Calculated properties

formula, symmetry, case, method, lowest optical phonon frequency at Γ (imaginary shown as negative) [cm-1]
Ba2IrO4, I4/mmm, -1.5% uniaxial strain parallel to [110], MACE-MPA-0 (machine-learned potential), 78.35
BrCa4IP2, P2/m, -, DFT (PBEsol), 56.87